Task: estimate the SevenNet-l3i5 (machine-learned potential) result for SbNiF6 (space group R-3) (at 4.5 GPa).
Answer: mean atomic volume 12.6 Å³ per atom

Task: estimate the PET-MAD-S 1.6+D3(BJ) (machine-learned potential) result for SnZnCu<sub>2</sub>SSe<sub>3</sub> (space group P1) (uniaxial [001] strain of -0.5%).
Answer: mean atomic volume 21.9 Å³ per atom

Task: estimate the rev-vdW-DF2 result for Sn<sub>4</sub>ZrS<sub>4</sub>Se<sub>6</sub> (space group P3m1).
Answer: mean atomic volume 24.8 Å³ per atom

Task: estimate the MACE-MPA-0 (machine-learned potential) result for Ga<sub>5</sub>InP<sub>2</sub>As<sub>4</sub> (space group P3m1).
Answer: mean atomic volume 23.7 Å³ per atom

Task: estimate the DFT (LDA) result for Pb3SSe2 (space group P-3m1) (-1.5% biaxial strain in the (0001) plane).
Answer: mean atomic volume 25.8 Å³ per atom

Task: estimate the DFT-PBEsol result for NbBaSbO<sub>6</sub> (space group P312).
Answer: mean atomic volume 15.6 Å³ per atom

Q: What does BEEF-vdW give for PbW<sub>3</sub>Ta<sub>2</sub> (space group Cmmm)?
A: The mean atomic volume is 17.9 Å³ per atom.

Q: What does HSE06+D3(BJ) give for Zn<sub>2</sub>CuPdBa<sub>4</sub> (space group P-6m2)?
A: The mean atomic volume is 35.4 Å³ per atom.